Simulation summary

formula; symmetry; case; theory; remark; result
HfVSi; P4/nmm, No. 129; (100)-oriented surface, 9.1 Å film; r2SCAN+rVV10; -; density of states within about 0.2 eV of the Fermi level 0.789 states/eV per atom
Hf6Al2CN; C2/m, No. 12; -; PBEsol; -; density of states within about 0.2 eV of the Fermi level 0.506 states/eV per atom
LaSn2; Cmmm, No. 65; -; PBEsol; -; density of states within about 0.2 eV of the Fermi level 0.523 states/eV per atom
AuIn2; Fm-3m; (111) surface, 7.5 Å film; PBE; -; density of states within about 0.2 eV of the Fermi level 0.430 states/eV per atom
Fe4Co; I4/m, No. 87; (110)-oriented surface, 4.5 Å film; BLYP; -; "density of states within about 0.2 eV of the Fermi level 1.169 states/eV per atom; spin polarisation near the Fermi level -66.94 %; largest spin moment on one atom 3.006 μB"
FeSb; P63/mmc, No. 194; -; PBE; -; "density of states within about 0.2 eV of the Fermi level 0.933 states/eV per atom; mean Fermi velocity 3.088 10⁵ m/s; spin polarisation near the Fermi level -45.57 %; largest spin moment on one atom 1.334 μB"
ordered Ta0.5Nb0.5N; P-3m1, No. 164; (10-10)-oriented surface, 5.1 Å film; PBEsol; -; density of states within about 0.2 eV of the Fermi level 0.627 states/eV per atom
ZrGeSi; Fdd2; (010) surface, 4.6 Å film; PBEsol; -; density of states within about 0.2 eV of the Fermi level 0.731 states/eV per atom
AgTe2Se; I4/mmm, No. 139; (100)-oriented surface, 11.7 Å film; PBE; -; density of states within about 0.2 eV of the Fermi level 0.539 states/eV per atom
PtNiGeSi; P21/m, No. 11; (010)-oriented surface, 7.2 Å film; PW91; -; density of states within about 0.2 eV of the Fermi level 0.555 states/eV per atom
WIrO4; Cmmm, No. 65; (100)-oriented surface, 13.2 Å film; r2SCAN; -; density of states within about 0.2 eV of the Fermi level 0.451 states/eV per atom
rutile MoO2; P42/mnm, No. 136; (100)-oriented surface, 11.7 Å film; optB88-vdW; -; "density of states within about 0.2 eV of the Fermi level 0.593 states/eV per atom; spin polarisation near the Fermi level -6.99 %; largest spin moment on one atom 1.643 μB"
rutile-type IrO2; -; (001)-oriented surface, 7.9 Å film; PBE; -; density of states within about 0.2 eV of the Fermi level 0.856 states/eV per atom
γ-MoC; P-6m2; (11-20) surface, 5.8 Å film; PBEsol; -; density of states within about 0.2 eV of the Fermi level 0.577 states/eV per atom
corundum-type V2O3; -; -; WC; doubtful; "density of states within about 0.2 eV of the Fermi level 0.317 states/eV per atom; spin polarisation near the Fermi level 40.17 %"
rock-salt InP; -; (110)-oriented surface, 7.8 Å film; PBEsol; -; density of states within about 0.2 eV of the Fermi level 0.359 states/eV per atom